DFT results

[DFT (r2SCAN)] RhVO4 (No. 63), at 300 kelvin: lattice thermal conductivity (a) = 30 W/(m K), lattice thermal conductivity (b) = 29 W/(m K), lattice thermal conductivity (c) = 44 W/(m K)
[DFT (r2SCAN)] Zr3Pd4Bi2Sb2 (No. 121), at 300 kelvin: lattice thermal conductivity (a) = 6.4 W/(m K), lattice thermal conductivity (b) = 6.4 W/(m K), lattice thermal conductivity (c) = 6.1 W/(m K)
[r2SCAN+rVV10] BaSrS2 (No. 129), at 600 kelvin: lattice thermal conductivity (a) = 2.8 W/(m K), lattice thermal conductivity (b) = 2.8 W/(m K), lattice thermal conductivity (c) = 2.0 W/(m K)
[DFT (r2SCAN)] Ga4AsP3 (P-43m), at 600 K: lattice thermal conductivity = 22 W/(m K), isotopically pure lattice thermal conductivity = 22 W/(m K), lattice thermal conductivity in 100 nm grains = 9.1 W/(m K), lattice thermal diffusivity = 11 mm²/s, isochoric heat capacity = 1.93 MJ/(m³ K), heat capacity weighted anharmonic linewidth percent of frequency = 1.2
[r2SCAN+rVV10] YAsTe (No. 62), at 300 kelvin: lattice thermal conductivity = 5.6 W/(m K), isotopically pure lattice thermal conductivity = 5.7 W/(m K), lattice thermal conductivity in 100 nm grains = 3.9 W/(m K), lattice thermal diffusivity = 3.5 mm²/s, isochoric heat capacity = 1.59 MJ/(m³ K), heat capacity weighted anharmonic linewidth percent of frequency = 0.74
[DFT (r2SCAN)] CuZnP2O7 (No. 2), at 300 kelvin: lattice thermal conductivity = 4.5 W/(m K), isotopically pure lattice thermal conductivity = 4.6 W/(m K), lattice thermal conductivity in 100 nm grains = 3.2 W/(m K), lattice thermal diffusivity = 1.9 mm²/s, isochoric heat capacity = 2.44 MJ/(m³ K), heat capacity weighted anharmonic linewidth percent of frequency = 2.1
[r2SCAN+rVV10] MgBe2Te3 (No. 9), at 300 kelvin: lattice thermal conductivity = 15 W/(m K), isotopically pure lattice thermal conductivity = 18 W/(m K), lattice thermal conductivity in 100 nm grains = 6.9 W/(m K), lattice thermal diffusivity = 11 mm²/s, isochoric heat capacity = 1.41 MJ/(m³ K), heat capacity weighted anharmonic linewidth percent of frequency = 0.53
[DFT (r2SCAN)] NaZnSiO3(OH) (No. 19), at 300 kelvin: lattice thermal conductivity = 1.9 W/(m K), isotopically pure lattice thermal conductivity = 1.9 W/(m K), lattice thermal conductivity in 100 nm grains = 1.6 W/(m K), lattice thermal diffusivity = 0.83 mm²/s, isochoric heat capacity = 2.34 MJ/(m³ K), heat capacity weighted anharmonic linewidth percent of frequency = 3.9
[r2SCAN+rVV10] Sb2Te2S (No. 166), at 300 kelvin: lattice thermal conductivity (a) = 2.1 W/(m K), lattice thermal conductivity (b) = 2.1 W/(m K), lattice thermal conductivity (c) = 0.55 W/(m K)
[r2SCAN+rVV10] Cu(OH)F (No. 14), at 300 kelvin: lattice thermal conductivity (a) = 6.3 W/(m K), lattice thermal conductivity (b) = 7.6 W/(m K), lattice thermal conductivity (c) = 8.8 W/(m K)
[DFT (r2SCAN)] tetragonal Pb3O4, at 300 kelvin: lattice thermal conductivity = 1.6 W/(m K), isotopically pure lattice thermal conductivity = 1.6 W/(m K), lattice thermal conductivity in 100 nm grains = 1.3 W/(m K), lattice thermal diffusivity = 0.86 mm²/s, isochoric heat capacity = 1.89 MJ/(m³ K), heat capacity weighted anharmonic linewidth percent of frequency = 4.4
[r2SCAN+U] Li2NiO2 (Immm), at 600 K: lattice thermal conductivity (a) = 27 W/(m K), lattice thermal conductivity (b) = 7.1 W/(m K), lattice thermal conductivity (c) = 9.3 W/(m K)
[DFT (r2SCAN)] CeMg2H7 (P41212), at 300 K: lattice thermal conductivity = 6.1 W/(m K), isotopically pure lattice thermal conductivity = 6.3 W/(m K), lattice thermal conductivity in 100 nm grains = 3.9 W/(m K), lattice thermal diffusivity = 3.0 mm²/s, isochoric heat capacity = 2.01 MJ/(m³ K), heat capacity weighted anharmonic linewidth percent of frequency = 2.7
[DFT (r2SCAN)] CoGa2S4 (No. 121), at 600 kelvin: lattice thermal conductivity (a) = 8.3 W/(m K), lattice thermal conductivity (b) = 8.3 W/(m K), lattice thermal conductivity (c) = 7.7 W/(m K)
[r2SCAN+U] NiTaO4 (I41md), at 600 K: lattice thermal conductivity (a) = 3.7 W/(m K), lattice thermal conductivity (b) = 3.7 W/(m K), lattice thermal conductivity (c) = 4.7 W/(m K)
[DFT (r2SCAN)] Li2RuF6 (No. 136), at 300 kelvin: lattice thermal conductivity = 3.0 W/(m K), isotopically pure lattice thermal conductivity = 3.0 W/(m K), lattice thermal conductivity in 100 nm grains = 2.6 W/(m K), lattice thermal diffusivity = 0.96 mm²/s, isochoric heat capacity = 3.13 MJ/(m³ K), heat capacity weighted anharmonic linewidth percent of frequency = 4.6